| Compound | System | Functional | Remark | Result |
|---|---|---|---|---|
| indium zinc oxide (amorphous, 1 In per 2 Zn) | Zn atom (bonded to 4 O at 1.93 to 2.00 Å), defect-free, quenched sample 6 | HSE06 on r2SCAN geometries | such values missed their lab check; a learned potential made the glass | quadrupole coupling C_Q of ⁶⁷Zn -5.0 MHz |
| AsH3 adsorbed on fluorinated wurtzite ZnO(10-10), with 11.9 F per nm² | coverage 0.75 per nm², intact | ωB97M-V//r2SCAN+rVV10 | not checked against measurements; the surface is metastable, as it has a lower form | adsorption energy (negative if bound) -0.50 eV |